{"formula": "copper", "sg": "Fm-3m", "case": "atomic B_ads on the (111) face, (1×1) (332) vicinal, B-type step, close-packed with triangular microfacet, w = 11.7 Å, B in hcp site at terrace centre (3 Cu neighbours), B density 1 per 7.6 Å of step", "xc": "PBEsol", "remark": "not checked against measurements", "E − E(most stable terrace site) [eV]": 0.03}
{"formula": "Rh", "sg": "Fm-3m", "case": "adsorbed atomic N on the (111) surface, unreconstructed, with the B step (close-packed, with a triangular microfacet), on the vicinal (332) surface with terraces 12.3 Å wide, one N per 8.0 Å of step, with N at the step, in an fcc hollow, bonded to 2 Rh of the step's edge and 1 Rh of the terrace", "xc": "r2SCAN+rVV10 on rescaled PBEsol geometries", "remark": "not checked against measurements; run without spin, though the metal is nearly magnetic", "E − E(most stable terrace site) [eV]": 0.09}